DFT results

Compound & System & Functional & Remark & Energy of the transition state less that on the clean surface, both relative to the gas [eV] \\
\hline
reaction MoF$_{5}$* + B* → MoF$_{4}$* + BF* on Mo(110) precovered with 23.2 B per nm² & slab cell with a surface area of 1.12 nm² & r²SCAN+rVV10//rev-vdW-DF2 & the same calculation in rev-vdW-DF2 missed its lab check on clean surfaces' barriers; the barrier may be too high, as the path starts above the reactants' lowest state; only an estimate, as no saddle converged & 1.83 \\
the reaction Ru(EtCp)(dmpd)* → Ru(dmpd)* + (EtCp)* on Ru(0001) precovered with 3.8 NH per nm² & 1.59 nm² cell, dmpd: 2,4-dimethylpentadienyl & r²SCAN+rVV10//rev-vdW-DF2 & the same calculation in rev-vdW-DF2 missed its lab check on clean surfaces' barriers; the saddle is mainly another motion than the bond's breaking; the clean surface's value is doubtful & 0.91 \\